[DFT-PBEsol] Ni2GeSi (space group P21), (100) surface, 9.2 Å film: surface energy = 0.77 J/m2
[DFT-PBEsol] ordered Sc₀.₆In₀.₄N(100) surface (space group No. 12), film 4.6 angstroms in thickness: surface energy = 2.39 J/m2
[revPBE] rutile VO₂(100) surface (space group No. 136), film 11.5 angstroms in thickness (remark: doubtful: it includes the strain energy of another functional's geometry): surface energy = 0.21 J/m2
[SevenNet-l3i5 (machine-learned potential)] Nb2Cr2CN (space group P4mm), (110) surface, 4.3 Å film: surface energy = 2.03 J/m2
[DFT-PBEsol] SrZnO2 (space group Pnma), (001) surface, 11.3 Å film: surface energy = 1.04 J/m2
[MACE-MPA-0+D3(BJ) (machine-learned potential)] MgZnSSe (space group P3m1), (11-20) surface, 4.0 Å film: surface energy = 0.49 J/m2
[PET-OMat-S (machine-learned potential)] Li2ZnSi3 (space group P3m1), (11-20) surface, 4.1 Å film: surface energy = 0.73 J/m2
[MACE-MPA-0 (machine-learned potential)] stishovite (SiO₂), (100) surface plane, film 18.9 angstroms in thickness: surface energy = 0.96 J/m2; vs experiment: SiO2 (phase not stated): mean surface energy 0.287 J/m² (surface free energy in vacuo)
[Buckingham (force field)] anatase TiO2 (space group I41/amd), (110) surface, 6.7 Å film: surface energy = 2.22 J/m2; vs experiment: TiO2 (anatase, I41/amd): mean surface energy 0.74 J/m² (anhydrous surface)
[DFT-PBE] VNbP₂(010) surface (space group No. 44), film 6.6 angstroms in thickness: surface energy = 2.17 J/m2
[PET-MAD-S 1.6+D3(BJ) (machine-learned potential)] Ag₂GeS₃(010) surface (space group No. 36), film 3.5 angstroms in thickness: surface energy = 0.38 J/m2
[DFT (LDA)] W2Mo3 (space group C2/m), (100) surface, 19.4 Å film (remark: doubtful: it includes the strain energy of another functional's geometry): surface energy = 3.39 J/m2
[DFT-PBE] VCsAs₂Te₇(100) surface (space group No. 5), film 15.9 angstroms in thickness: surface energy = 0.15 J/m2
[DFT-PBEsol] Al₂YN₃(110) surface (space group No. 36), film 10.0 angstroms in thickness: surface energy = 1.76 J/m2
[RPBE] wurtzite InAs(10-10) surface, film 15.1 angstroms in thickness (remark: doubtful: it includes the strain energy of another functional's geometry): surface energy = 0.30 J/m2; vs experiment: InAs (F-43m): surface energy 0.43 J/m² (single crystal, (110) face, indentation)
[DFT (r2SCAN)] MoPt2-type Pt₂V(001) surface, film 4.2 angstroms in thickness (remark: doubtful: it includes the strain energy of another functional's geometry): surface energy = 2.50 J/m2
[DFT-PBEsol] PtSrSi(001) surface (space group No. 198), film 12.9 angstroms in thickness: surface energy = 1.29 J/m2
[PET-MAD-S 1.6 (machine-learned potential)] ThCu2Si2 (space group I4/mmm), (100) surface, 8.2 Å film: surface energy = 1.65 J/m2
[PBE+D3(BJ)] AlInPSb(11-20) surface (space group No. 160), film 10.8 angstroms in thickness (remark: doubtful: it includes the strain energy of another functional's geometry): surface energy = 0.75 J/m2
[PBE+D3] Cd2Zn2Se3Te (space group Cm), (010) surface, 10.5 Å film (remark: doubtful: it includes the strain energy of another functional's geometry): surface energy = 0.35 J/m2
[PET-MAD-S 1.6 (machine-learned potential)] PdTeSe(11-20) surface (space group No. 156), film 5.8 angstroms in thickness: surface energy = 0.59 J/m2
[MACE-MPA-0 (machine-learned potential)] Si₂N₂O(110) surface (space group No. 36), film 4.7 angstroms in thickness: surface energy = 1.73 J/m2
[DFT (r2SCAN)] Mg2ZnO3 (space group P-3m1), (11-20) surface, 6.0 Å film: surface energy = 2.13 J/m2
[DFT (r2SCAN)] InAg₃(10-10) surface (space group No. 164), film 10.4 angstroms in thickness: surface energy = 0.51 J/m2